DFT results

HfTiRu6C (F-43m); vdW-DF-cx (remark: doubtful: it includes the strain energy of another functional's geometry); energy relative to the composition-weighted average of Hf2Ru6C and Ti2Ru6C in their Fm-3m forms: 10.31 meV per atom